Hg2Ga2S5 (space group C2) / DFT-r2SCAN / E_form: -0.56 eV per atom
RhZnSb(111) slab (space group F-43m, no. 216) / r²SCAN+rVV10 / γ_surf: 1.10 J m⁻²